Calculated properties

According to r²SCAN+rVV10, Al16O3 (space group P3m1, no. 156) has a magnetic moment of 0.0 Bohr magnetons per atom. According to r²SCAN+rVV10, Cl2Pt4Sb4Sr5 (space group R-3m, no. 166) has a magnetic moment of 0.0 Bohr magnetons per atom.